First-principles data

SF2 [P42/mnm] / diffusion Monte Carlo on cohesion (with LDA's fixed nodes) / cohesive energy by diffusion Monte Carlo: 1.96 eV per atom